Simulation summary

At the r²SCAN level, Cr at the Σ11 symmetric tilt grain boundary of bcc Mo with boundary plane (113) and tilt axis [1-10] (solute on the Mo site 1.1 Å away from the interface plane, boundary area of 0.99 nm² per solute atom) (remark: this method missed its lab check) shows an impurity segregation energy with respect to the substitutional position in bulk Mo (negative = attractive) of -0.30 eV.